Computed values

C11H18Cl2N4OPdS (P-1) by r²SCAN+rVV10 -> quadrupole coupling size (S) 32.8 MHz, highest NQR line (S) 16.6 MHz
ScNi2Si (P63/mmc) by r2SCAN -> quadrupole coupling size (Ni) 7.93 MHz, highest NQR line (Ni) 3.97 MHz, field gradient Vzz (Si) 4.79 ×10²¹ V/m², field gradient's asymmetry (Si) 0.00